* yttrium nickelate (YNiO₃) (#167): MS1 (remark: doubtful: it includes the strain energy of another functional's geometry) formation energy -2.36 eV per atom
* Hf6N2O (P-31m): SevenNet-0 (machine-learned potential) formation energy -1.47 eV per atom
* LiMg₂NS (#123): RPA@r²SCAN formation energy -1.19 eV per atom
* SrVO2 (R-3m): HSE06 (remark: not the ground state) formation energy -2.51 eV per atom